{"compound": "RuCuAl2", "space_group": "P4/mmm", "system": "-2% biaxial strain in the (100) plane", "method": "DFT-PBEsol", "DOS within ~0.2 eV of EF [states/eV per atom]": 0.295, "avg. Fermi velocity vF [10⁵ m/s]": 6.653, "ΔE vs. the undeformed cell [meV atom⁻¹]": 8.128, "average of the two in-plane principal stresses (tension taken as positive) [GPa]": -5.237}
{"compound": "CsI", "space_group": "Fm-3m", "method": "DFT-PBEsol", "theoretical E_gap [eV]": 3.91, "experimental value": "CsI (Pm-3m): band gap = 6.2 eV"}
{"compound": "In4PAs3", "space_group": "R3m", "method": "DFT-r2SCAN", "cell parameter a [Å]": 4.284, "c-axis lattice parameter [Å]": 41.97, "mass density [g cm⁻³]": 5.340, "nearest-neighbor distance averaged over all atoms [Å]": 2.610}
{"compound": "Ti4MoN5", "space_group": "R-3m", "system": "-2% biaxial strain in the (0001) plane", "method": "PET-OMat-S (machine-learned potential)", "ΔE vs. the undeformed cell [meV atom⁻¹]": 9.933, "average of the two in-plane principal stresses (tension taken as positive) [GPa]": -8.500}
{"compound": "MgGeO3 ilmenite", "system": "on the lattice of MgTiO3", "method": "rigid-ion Morse (force field)", "C44 [GPa]": 42.73, "Poisson's ratio (Hill)": 0.278, "vL (polycrystal) [km s⁻¹]": 7.044, "aggregate shear-wave velocity VS [km s⁻¹]": 3.903, "Debye temperature ΘD from the average sound velocity [K]": 589.9, "experimental value": "unstrained MgGeO3 (ilmenite structure, R-3): longitudinal speed of sound = 7.97 km/s (polycrystal), transverse speed of sound = 4.21 km/s (polycrystal)"}
{"compound": "C15 ZrZn2", "space_group": "Fd-3m", "method": "LDA (VWN)", "DOS within ~0.2 eV of EF [states/eV per atom]": 1.276}
{"compound": "Eu2Co12Ni5", "space_group": "R-3m", "method": "PBE+U", "magnetic moment [Bohr magnetons per atom]": 0.40}
{"compound": "WO3", "space_group": "P-421m", "system": "+2% biaxial strain in the (001) plane, other dimensions held", "method": "DFT-PBE", "nearest-neighbor distance averaged over all atoms [Å]": 1.812, "min. W–1NN distance [Å]": 1.805, "maximum first-shell bond length around tungsten [Å]": 2.140}
{"compound": "β-quartz SiO2", "system": "+2.4% biaxial strain in the (0001) plane", "method": "DFT-PBE", "theoretical E_gap [eV]": 5.42, "experimental value": "unstrained SiO2 (phase not stated): band gap = 8.6 eV (bulk)"}
{"compound": "PdCd", "space_group": "P-6m2", "method": "revPBE", "DOS within ~0.2 eV of EF [states/eV per atom]": 0.393, "avg. Fermi velocity vF [10⁵ m/s]": 8.129, "polycrystalline shear modulus in the Voigt-Reuss-Hill approximation [GPa]": 23.78, "polycrystalline Young's modulus (Hill) [GPa]": 65.53, "C11 [GPa]": 96.33, "C12 [GPa]": 73.86}
{"compound": "Fe3AlO6", "space_group": "R3", "system": "-0.8% uniaxial strain along [0001]", "method": "DFT-PBE", "hole effective mass mh* harmonically averaged over directions [m₀]": 1.349, "largest local spin magnetic moment μ_spin [μ_B]": 3.775, "ΔE vs. the undeformed cell [meV atom⁻¹]": 0.507, "uniaxial stress σ (positive in tension) [GPa]": -1.865}
{"compound": "Cs2AgBiIBr5", "space_group": "I4mm", "method": "DFT-PBE", "volume per atom [A^3/atom]": 39.5}